Calculated properties

formula, case, theory, remark, result
α-cristobalite SiO2(101) surface with 4.9 single silanol groups per nm², "O atom (in C4H13HfN2O; bonded to H and Hf; accepting an H bond from O) of the adsorbed product of the step O-Hf(C5H5)(NMe2)2* + H2O → O-Hf(NMe2)2(OH)* + CpH (earlier: HfCp(NMe2)3 binds at O-H and loses NMe2 as HNMe2), coverage 0.61 per nm²", PBEsol ΔSCF on r2SCAN+rVV10 geometries, "its lab check passed, but had no case like this; the product may have lower forms", "O 1s BE (vs. E_vac of the adsorbate-free surface, one-point calibration to experiment) 537.53 eV; EB(O 1s) − EB(substrate O 1s) -0.41 eV"
"hydroxylated α-Al2O3(0001), with 15.3 bridging OH per nm²", "surface O atom (bonded to H and 2 Al, and to Hf of the adsorbate; 0.1 Å above the adsorbate-free surface's top heavy atom; one of 2 alike) beside the adsorbed product of the step O-H* + Hf(OMe)4 → O-Hf(OMe)3* + MeOH, coverage 0.73 per nm²", r2SCAN ΔSCF on r2SCAN+rVV10 geometries, "its lab check passed, but had no case like this; the product may have lower forms", "O 1s BE (vs. E_vac of the adsorbate-free surface, one-point calibration to experiment) 536.29 eV; EB(O 1s) − EB(substrate O 1s) 2.05 eV; O 1s BE shift from the substrate line (initial-state part only) 1.49 eV; final-state contribution to the O 1s core-level shift relative to the substrate peak 0.56 eV"
hydroxylated monoclinic ZrO2(-111) surface (4.5 bridging OH/nm²), "surface O atom (bonded to Zr, and to Zr of the adsorbate; accepting an H bond from O; 0.3 Å above the adsorbate-free surface's top heavy atom) beside the adsorbed product of the step O-Zr(C5H5)(NMe2)2* + H2O → O-Zr(C5H5)(NMe2)(OH)* + HNMe2 (earlier: ZrCp(NMe2)3 binds at O-H and loses NMe2 as HNMe2), coverage 0.75 per nm²", HSE06 ΔSCF on r2SCAN+rVV10 geometries, "its lab check passed, but had no case like this; the product may have lower forms", "O 1s BE (vs. E_vac of the adsorbate-free surface, one-point calibration to experiment) 534.26 eV; EB(O 1s) − EB(substrate O 1s) -0.37 eV"
hydroxylated wurtzite ZnO(0001) (5.6 bridging OH/nm²), "surface O atom (bonded to 2 H and Zn; donating an H bond to F, donating an H bond to O; 0.6 Å above the adsorbate-free surface's top heavy atom) beside reacted HF (split into F (on Zn) and H (on O)), coverage 0.92 per nm²", PBEsol ΔSCF on r2SCAN+rVV10 geometries, "its lab check passed, but had no case like this; the slab has an unscreened polarization field; the slab's own field lowers the top's lines by roughly 0.2 eV against the substrate's; other products may be lower", "O 1s BE (vs. E_vac of the adsorbate-free surface, one-point calibration to experiment) 535.78 eV; EB(O 1s) − EB(substrate O 1s) 2.25 eV"
F-terminated Si(100)-(2×1) (one F per dimer atom), "O atom (in C5H13AlO; bonded to C and Al, and to Si of the surface) of reacted AlMe2(OiPr) (turned into C5H13AlFO (with F from the slab, on Si)), coverage 0.85 per nm²", HSE06 ΔSCF on r2SCAN+rVV10 geometries, "its lab check passed, but had no case like this; other products may be lower", "O 1s BE (vs. E_vac of the adsorbate-free surface, one-point calibration to experiment) 538.67 eV"
amorphous HfO2 with 6.7 OH per nm², "surface O atom (bonded to Hf, and to Si of the adsorbate; accepting an H bond from O; 0.1 Å above the adsorbate-free surface's top heavy atom) beside reacted Si(nPr)Cl3 (split into C3H7Cl2Si (on O) and Cl (on Hf)), coverage 0.84 per nm²", HSE06 ΔSCF on r2SCAN+rVV10 geometries, "its lab check passed, but had no case like this; one small patch, and a learned potential made the glass; other products may be lower", "O 1s BE (vs. E_vac of the adsorbate-free surface, one-point calibration to experiment) 535.79 eV; EB(O 1s) − EB(substrate O 1s) 1.44 eV"
bare amorphous InGaZnO4, "surface O atom (bonded to H, Ga and In; 0.1 Å below the adsorbate-free surface's top heavy atom) beside reacted hexafluoroacetylacetone (enol) (split into C5HF6O2 (on In and Zn) and H (on O)), coverage 0.86 per nm²", HSE06 ΔSCF on r2SCAN+rVV10 geometries, "its lab check passed, but had no case like this; one small patch, and a learned potential made the glass; other products may be lower", "O 1s BE (vs. E_vac of the adsorbate-free surface, one-point calibration to experiment) 538.71 eV; EB(O 1s) − EB(substrate O 1s) 2.66 eV"
bare RuAl (110) substrate, "O atom (bonded to H and C) of intact adsorbed hexafluoroacetylacetone (enol), coverage 1.00 per nm²", r2SCAN ΔSCF on r2SCAN+rVV10 geometries, "its lab check passed, but had no case like this", "O 1s BE (vs. EF, one-point calibration to experiment) 532.74 eV"